Computed values

PdSe₂Tl₂ (space group No. 55) / r2SCAN+rVV10, for the best-conducting or the mean polarisation / photon energy at which the imaginary part of the interband dielectric function reaches 1 (highest-conductivity polarization or polarization average) 0.66 eV
BrCl₂RbSc (space group No. 63) / r2SCAN+rVV10, for the best-conducting or the mean polarisation / photon energy at which the imaginary part of the interband dielectric function reaches 1 (highest-conductivity polarization or polarization average) 0.39 eV / lowest plasmon resonance energy (max-conductivity or avg. polarization) 1.95 eV
I₂Pm₂Tl (space group No. 166) / r2SCAN, for the best-conducting or the mean polarisation / photon energy at which the imaginary part of the interband dielectric function reaches 1 (highest-conductivity polarization or polarization average) 0.51 eV
L12 YPd3 (space group Pm-3m) / r2SCAN, for the best-conducting or the mean polarisation / photon energy at which the imaginary part of the interband dielectric function reaches 1 (highest-conductivity polarization or polarization average) 0.93 eV / lowest plasmon resonance energy (max-conductivity or avg. polarization) 0.95 eV
Ba2N (space group R-3m) / r2SCAN+rVV10, for the best-conducting or the mean polarisation / photon energy at which the imaginary part of the interband dielectric function reaches 1 (highest-conductivity polarization or polarization average) 0.32 eV
titanium monoxide (space group No. 189) / r2SCAN+rVV10, for the best-conducting or the mean polarisation / photon energy at which the imaginary part of the interband dielectric function reaches 1 (highest-conductivity polarization or polarization average) 0.58 eV / lowest plasmon resonance energy (max-conductivity or avg. polarization) 5.47 eV
SrTaN2 (space group R-3m) / r2SCAN, for the best-conducting or the mean polarisation / photon energy at which the imaginary part of the interband dielectric function reaches 1 (highest-conductivity polarization or polarization average) 0.73 eV
CaGaSi (space group No. 187), wavelength: 555, thickness: 10 / PBEsol, for the best-conducting or the mean polarisation / photon energy at which the imaginary part of the interband dielectric function reaches 1 (highest-conductivity polarization or polarization average) 0.63 eV